Computed values

Within the Bethe-Salpeter equation (on r²SCAN's bands, from G0W0's gap), Ti(TeO3)2 (space group P21/c, no. 14) (gap: G0W0) is found to have a calculated photon energy of the first bright exciton (counted from G0W0's gap) of 4.22 eV.

C2H6B2F2 (space group P-1, no. 2) (gap: G0W0) was studied in the Bethe-Salpeter equation (on r²SCAN's bands, from G0W0's gap), where its calculated photon energy of the first bright exciton (counted from G0W0's gap) equals 7.29 eV.

Within the Bethe-Salpeter equation (on r²SCAN's bands, from G0W0's gap), MoO3 (space group R3) (gap: G0W0) is found to have a calculated photon energy of the first bright exciton (counted from G0W0's gap) of 3.55 eV.

Within the Bethe-Salpeter equation (on r²SCAN's bands, from G0W0's gap), KB3S5 (space group P1, no. 1) (gap: G0W0) is found to have a calculated photon energy of the first bright exciton (counted from G0W0's gap) of 3.72 eV.

SbB3O6 (space group C2) (gap: G0W0) was studied in the Bethe-Salpeter equation (on r²SCAN's bands, from G0W0's gap), where its calculated photon energy of the first bright exciton (counted from G0W0's gap) equals 6.05 eV.

Hf2Ti2V2O13 (space group Cmm2, no. 35) (gap: G0W0) was studied in the Bethe-Salpeter equation (on r²SCAN's bands, from G0W0's gap), where its calculated photon energy of the first bright exciton (counted from G0W0's gap) equals 2.86 eV.

(C2H6)(CH4)(HCl)2(PCl2F) (space group P-1) was studied in the Bethe-Salpeter equation (on r²SCAN's bands, from G0W0's gap), where its calculated photon energy of the first bright exciton (counted from G0W0's gap) equals 5.70 eV.

Within the Bethe-Salpeter equation (on r²SCAN's bands, from G0W0's gap), GaAl(H2S)BrCl5·H2O (space group P1, no. 1) (gap: G0W0) is found to have a calculated photon energy of the first bright exciton (counted from G0W0's gap) of 5.42 eV.

Na3TlF6 (space group R3) (gap: G0W0) was studied in the Bethe-Salpeter equation (on r²SCAN's bands, from G0W0's gap), where its calculated photon energy of the first bright exciton (counted from G0W0's gap) equals 5.71 eV.

(BF3)(SOClF)(CF4)2 (space group P1, no. 1) (gap: G0W0) was studied in the Bethe-Salpeter equation (on r²SCAN's bands, from G0W0's gap), where its calculated photon energy of the first bright exciton (counted from G0W0's gap) equals 5.21 eV.

LiDy4Al2TaO12 (space group P-1, no. 2) (gap: G0W0) was studied in the Bethe-Salpeter equation (on r²SCAN's bands, from G0W0's gap) (remark: 4f levels left out), where its calculated photon energy of the first bright exciton (counted from G0W0's gap) equals 5.57 eV.

Within the Bethe-Salpeter equation (on r²SCAN's bands, from G0W0's gap), CaO2 (calcium peroxide) (space group Pa-3, no. 205) (gap: G0W0) is found to have a calculated photon energy of the first bright exciton (counted from G0W0's gap) of 4.56 eV.

Within the Bethe-Salpeter equation (on r²SCAN's bands, from G0W0's gap), RaBr2 (radium bromide) (space group Fm-3m, no. 225) (gap: G0W0) is found to have a calculated photon energy of the first bright exciton (counted from G0W0's gap) of 6.36 eV.

BaScInWO6 (space group F-43m, no. 216) was studied in the Bethe-Salpeter equation (on r²SCAN's bands, from G0W0's gap), where its calculated photon energy of the first bright exciton (counted from G0W0's gap) equals 2.18 eV.